- IrAsS (#29): PBEsol Debye temperature (elastic) 444.2 K
- lutetium silver selenide (LuAgSe$_2$) (#10): PET-OMat-S (machine-learned potential) incompressibility 49 GPa
- cesium rubidium potassium bromide (CsRbK$_2$Br$_4$) (#10): HSE06 incompressibility 13 GPa
- strontium scandium oxide (Sr$_2$Sc$_2$O$_5$) (#12): MS-PBEl computed E$_{gap}$ 3.77 eV
- Mg-Ir-Ga compound MgIr$_2$Ga (#123), (100) plane strained biaxially by +1.5%, remaining dimensions unchanged: PET-OMAD-S (machine-learned potential) (remark: without LO-TO splitting) highest optical phonon frequency at Γ 344 cm⁻¹
- In$_4$TlBr$_3$I$_2$ (#12): LDA directionally averaged hole effective mass (harmonic mean) 0.260 m_e, enthalpy of mixing ΔH$_{mix}$ from the C2/m end members Tl$_5$Br$_3$I$_2$ and In$_5$Br$_3$I$_2$ 0.440 meV/atom
- Rb2NbF4 (I4/mmm): r2SCAN volume 18.4 A^3/atom
- BiTe3 (P4/mmm): PBEsol lowest zone-centre optic mode frequency (negative when imaginary) 37.90 cm⁻¹
- titanium lithium arsenide (Ti$_6$LiAs$_2$) (#189): r2SCAN electron-phonon resistivity at 300 K 109.4 μΩ·cm
- Mo-Co-Al compound Mo$_3$Co$_3$Al$_2$ (#155), under an applied pressure of 8 GPa: r2SCAN+rVV10 volume 12.7 A^3/atom
- titanium hafnium oxide (TiHf$_2$O$_6$) (#162): SevenNet-0 (machine-learned potential) volume 11.7 A^3/atom
- N (#20): LDA (remark: doubtful: the cell isn't fully relaxed) lowest zone-centre optic mode frequency (negative when imaginary) -57.52 cm⁻¹
- GaAlAu$_4$Ba$_2$Ge$_2$ (#21): r2SCAN average distance from Al to its 4 nearest neighbors 2.594 Å
- MnHgSSe (#8): PBEsol (remark: not the ground state) N(E) within ~0.4 eV of E$_F$ 0.129 states/eV per atom, near-E$_F$ spin polarization -10.01 %, largest local magnetic moment (spin contribution) 4.237 μ_B
- Ta3ZrW2 (P4/mmm), +3% uniaxial strain along [001], other dimensions held: WC N(E) within ~0.2 eV of E$_F$ 0.994 states/eV per atom
- AuK$_5$O$_2$Te (#123): PBEsol directionally averaged hole effective mass (harmonic mean) 1.840 m_e, VRH shear modulus G 11.79 GPa, modulus of elasticity (Hill average) 30.50 GPa, C$_{11}$ 44.85 GPa, C$_{12}$ 8.55 GPa
- La-Er-Al compound LaEr$_2$Al (#123): PBEsol volume 27.9 A^3/atom
- cadmium iridium fluoride (CdIrF$_6$) (#148): PBEsol C$_{13}$ 24.45 GPa, C$_{33}$ 55.42 GPa, C$_{44}$ 25.75 GPa, largest local magnetic moment (spin contribution) 0.552 μ_B, ν$_{VRH}$ 0.266, aggregate compressional wave velocity V$_P$ 2.626 km/s
- CaScAu2Ga2 (P-3m1), at 2 GPa: PBEsol N(E) within ~0.2 eV of E$_F$ 0.394 states/eV per atom
- hafnium magnesium nitride (Hf$_2$MgN) (#63): r2SCAN (remark: without LO-TO splitting) highest optical phonon frequency at Γ 543 cm⁻¹
- SrAgPt2Sn (I-4m2): PBEsol C$_{33}$ 163.2 GPa, C$_{44}$ 24.81 GPa, direction-averaged Drude plasma frequency 5.051 eV, Drude plasma frequency for light polarized in the basal plane 5.104 eV, c-axis Drude plasma frequency 4.943 eV, mean ρ$_0$ × λ over crystal directions 13.99 10⁻¹⁶ Ω m²
- Pb2Zn2Se3Te (Cm): HSE06 computed minimum direct energy gap 1.601 eV
- TaGeSi (#43): HSE03 computed E$_{gap}$ 0.00 eV [measured: TaGeSi (phase not stated): band gap 0 eV (metallic, no gap)]
- Hf-Ni-Cu compound HfNi$_2$Cu (#139): r2SCAN-L formation energy from the elements -0.36 eV per atom